DFT results

## TiZrPb<sub>2</sub>O<sub>6</sub> (R3m), Mn<sub>Ti</sub>
DD-RSH-CAM results
remark: this charge state isn't settled
shortest Mn–O separation, defect charge -2: 2.08 Å
off-center displacement of Mn (charge state -2): 0.04 Å
shortest Mn–O separation, defect charge -3: 2.08 Å
off-center displacement of Mn (charge state -3): 0.02 Å